## Sc₂MnNiO₆ (scandium manganese nickel oxide) in P2₁/c, neutral manganese vacancy defect (VMn), 40-atom supercell, referenced to the pure elements
DFT (r2SCAN) results
remark: not the ground state
energy of formation: 7.19 eV

## V₂W₃N₅ (vanadium tungsten nitride) in P6̄m2, neutral vanadium-on-tungsten antisite (site 2 of 2), 40-atom supercell, referenced to the pure elements
DFT (LDA) results
remark: doubtful: it includes the strain energy of another functional's geometry
energy of formation: -2.34 eV

## Au₂AgTe₄ (gold silver telluride) in C2/c, neutral gold-on-silver antisite (AuAg), 28-atom supercell, referenced to the pure elements
DFT (PBEsol) results
energy of formation: -0.11 eV

## Ga6PAs4Sb in Cm, neutral Ga vacancy (site 1 of 6), 36-atom cell, from the pure elements
DFT (LDA) results
energy of formation: 2.32 eV

## ordered Sc₀.₄Ga₀.₂Al₀.₄N in Imm2, neutral native gallium interstitial (Gaᵢ), 50-atom supercell, referenced to the pure elements
DFT (r2SCAN) results
energy of formation: 6.64 eV

## Ti3AlN2 in P63/mmc, neutral Ti vacancy (6-fold site), 48-atom cell, from the pure elements
DFT (PBEsol) results
energy of formation: 4.07 eV

## intermetallic Ti₃MnPd₄ in P4/mmm, neutral manganese-on-titanium antisite (MnTi) (8-fold site), 32-atom supercell, referenced to the pure elements
DFT (PBEsol) results
energy of formation: 1.13 eV

## NaAuS₂O₈ in P2₁/c, neutral native sulfur interstitial (Sᵢ), 48-atom supercell, referenced to the pure elements
DFT (r2SCAN) results
energy of formation: 1.83 eV